Computed values

formula; space group; functional; result
PbGeN6Br2; Pm; PBEsol; highest zone-center phonon frequency of the computed cell 2180 cm-1
Ru2MoV5C2N2; C2; SevenNet-l3i5 (machine-learned potential); "highest zone-center phonon frequency of the computed cell 807.8 cm-1; mixing energy relative to Mo3RuCN and V3RuCN in the Imm2 structure 11.37 meV atom⁻¹"